First-principles data

According to Meep, on r2SCAN, Ge$_2$MnPd$_7$ in I4/mmm has a photomask dense-line image contrast of 95.0 % and a mask-induced best-focus difference between two pitches of 10.3 nm. At the Meep, on r2SCAN level, Co$_2$NTa$_4$ in Fd$\bar{3}$m shows a photomask dense-line image contrast of 93.8 % and a mask-induced best-focus difference between two pitches of 7.4 nm. According to Meep, on r2SCAN+rVV10, In$_4$La$_3$Mg$_7$ in C2/m has a photomask dense-line image contrast of 93.6 % and a mask-induced best-focus difference between two pitches of 18.5 nm. At the Meep, on r2SCAN level, MoNbW in Fmm2 shows a photomask dense-line image contrast of 89.8 % and a mask-induced best-focus difference between two pitches of 12.7 nm. At the Meep, on r2SCAN level, InSn$_7$Zr$_4$ in I$\bar{4}$m2 shows a photomask dense-line image contrast of 91.1 % and a mask-induced best-focus difference between two pitches of 13.4 nm. According to Meep, on r2SCAN, NiSb$_2$Tb in P4/nmm has a photomask dense-line image contrast of 93.2 % and a mask-induced best-focus difference between two pitches of 8.8 nm. At the Meep, on r2SCAN level, Mg2ZrIr3 in Cmmm shows a photomask dense-line image contrast of 93.0 % and a mask-induced best-focus difference between two pitches of 9.6 nm. At the Meep, on r2SCAN level, HfMoNb$_2$ in F$\bar{4}$3m shows a photomask dense-line image contrast of 90.8 % and a mask-induced best-focus difference between two pitches of 13.6 nm.